First-principles data

SnGeTi2O8 (space group P3), at 3 GPa
functional: GLLB-SC
hole mass (harmonic mean over directions): 3.620 m_e

MgZnO₂ (space group Cm, no. 8)
functional: GGA-PBEsol
formation energy: -2.1 eV per atom

PbMgBr2I2 (space group Pmm2)
functional: HSE06@PBE
theoretical band gap: 2.9 eV

MgPd₃ (space group Pm3̄m, no. 221), on the lattice of MgPb3
functional: EAM (force field)
elastic constant C11: -30.32 GPa
elastic constant C12: -18.89 GPa
elastic constant C44: 1.26 GPa

RbKFeO₂ (space group P2₁2₁2₁, no. 19)
functional: PBE+U
formation energy: -1.5 eV per atom

MoReS₂Te₂, nanosheet, +2.4% uniaxial strain along a shortest lattice vector, other dimensions held
functional: GGA-PBEsol
remark: doubtful
work function: 3.7 eV

hexagonal indium(III) nitride, +1.6% uniaxial strain along [0001]
functional: WC
theoretical band gap: 0.0 eV
experimental value: unstrained InN (P63mc): band gap 0.7 eV (300 K, direct)

SnGeS2 (space group Pmc21)
functional: rVV10
bulk modulus: 32 GPa